DFT results

Formula; Symmetry; System; Method; Mean density of states in a window of roughly ±0.4 eV centred on EF [states/eV per atom]
W3HfS8 (tungsten hafnium sulfide); P-6m2, #187; Nb dopant on a W site (Nb_{W}) (site 2 of 2), 1 in 9; GFN1-xTB (tight binding); 0.346